DFT results

crystal & system & functional & remark & Ea from an Arrhenius fit of the defect diffusivity over 100–400 °C, charge state +1 [eV] & log D0 (base 10, D0 in cm²/s) from the Arrhenius relation D = D0 exp(-Ea/kT), q = +1, 100 to 400 °C \\
\hline
H_i in a-In-Sn-Zn-O (In:Sn:Zn = 1:1:1) & simulation cell of 150 atoms, sample ID 3 & HSE06 + transition-state theory with r2SCAN prefactors & a learned potential made the glass; the activation energy is too high, to judge by measurements on In-Ga-Zn oxides & 1.00 & -3.1 \\